Simulation summary

* 6-cation-layer brookite TiO₂(100) slab in vacuum, indexed on a 9.2 × 5.4 × 5.1 Å cell, at +2% biaxial strain, bare: HSE06 on r2SCAN+rVV10 geometries (remark: not checked against measurements; these methods wrongly put other TiO2 phases below rutile) energy relative to the bulk rutile (P42/mnm) phase without strain 230.1 meV per cation, energy of the equally strained crystal that it was cut from relative to the bulk rutile (P42/mnm) phase without strain -14.2 meV per cation